{"formula": "Ag", "sg": "Fm-3m", "case": "Mn on Ag's site at the 1/2⟨110⟩ edge dislocation, Burgers vector 1/2⟨110⟩, line along ⟨112⟩, glide plane (111), one defect per 9.9 Å of line", "xc": "DFT-PBEsol", "bulk value of the shortest Mn bond length [Å]": 2.84, "net charge on the manganese atom from Löwdin population analysis, in the bulk [e]": 0.43, "m_Hirshfeld(Mn) in the bulk [Bohr magnetons]": 4.02}
{"formula": "Mn atom dissolved interstitially in amorphous Si3N4", "case": "charge +3, mean over cells' lowest sites", "xc": "DFT-r2SCAN", "remark": "this method missed its lab check; a learned potential made the glass; charge or spin leaves the guest in some cells; the guest binds to a flaw of the glass in some cells", "nearest-neighbour distance from Mn [Å]": 1.93}